Simulation summary

Task: estimate the optB88-vdW//rev-vdW-DF2 result for Al(iPr-amd)(C₂H₅)₂(ads) on CoAl(110) (Al/Co surface plane) (iPr-amd: N,N'-diisopropylacetamidinate) (remark: the same calculation in rev-vdW-DF2 missed its lab check on binding energies; some starts fell apart, so it may be short-lived).
Answer: harmonic-oscillator adsorption free energy at 10 Pa, 200 °C 0.20 eV, harmonic-oscillator adsorption free energy at 10 Pa, 300 °C 0.55 eV and harmonic-oscillator adsorption free energy at 10 Pa, 400 °C 0.90 eV

Q: What does optB88-vdW//rev-vdW-DF2 give for cyclo-CH₂CH₂CH₂CH₂CHCH adsorbed on Co(0001) (remark: the same calculation in rev-vdW-DF2 missed its lab check on binding energies)?
A: The harmonic-oscillator adsorption free energy at 10 Pa, 200 °C is 0.27 eV, the harmonic-oscillator adsorption free energy at 10 Pa, 300 °C is 0.54 eV and the harmonic-oscillator adsorption free energy at 10 Pa, 400 °C is 0.81 eV.